Calculated properties

compound & space group & system & theory & a [Å] & length of lattice vector c [Å] & mean dopant–neighbour distance over the 6 closest atoms [Å] & change in average atomic volume [%] \\
\hline
SiSSe & P3m1 & Al substitutional on Si, 1 in 9 & PBE+D3(BJ) & 3.360 & 5.950 & 2.460 & 0.633 \\